Compound  Space group  Case  Method  Remark  Result
wurtzite-derived Zn₃MoN₄  -  Si on the N site (Si_N) (site 2 of 3), 1 in 16  HISS  -  theoretical widest gap near the Fermi level 0.981 eV; theoretical gap between filled and empty levels 0.981 eV; net spin moment of the cell 1 μB; largest spin moment on one atom 0.277 μB
Cu₂CdSnTe₄  I-42m, #121  Se on the Te site (Se_Te), 1 in 16  r2SCAN  -  substitution energy -0.25 eV
NbMoW2  Imm2  -  PBEsol  -  longitudinal speed of sound in a polycrystal 5.523 km/s; transverse speed of sound in a polycrystal 2.930 km/s; elastic Debye temperature 387.1 K
CuAlTiS₄  Imma, #74  neutral S monovacancy (V_S) (next to 1 Al, 1 Cu and 2 Ti), 28-atom cell, from the pure elements  PET-OMAD-S (machine-learned potential)  -  defect formation energy 2.59 eV
VPd  -  (001) film, about 12 Å thick, with Co for the outermost Pd  HSE06  -  theoretical band gap 0.00 eV
Ti2SnN  P63/mmc  neutral Ti vacancy, 32-atom cell, from the pure elements  HSE06  doubtful: it includes the strain energy of another functional's geometry  defect formation energy 2.06 eV
CuTeSe (001) surface  P2₁3, #198  12.6 Å film  OFR2  -  density of states within about 0.2 eV of the Fermi level 0.662 states/eV per atom
anatase titanium(IV) oxide  -  Au on the Ti site (Au_Ti), 1 in 10  PBEsol  -  net spin moment of the cell 1 μB; largest spin moment on one atom 0.354 μB